First-principles data

CuAgIBr [R3m] by AFQMC on cohesion (against r²SCAN+rVV10) -> AFQMC correction to E_coh -0.12 eV per atom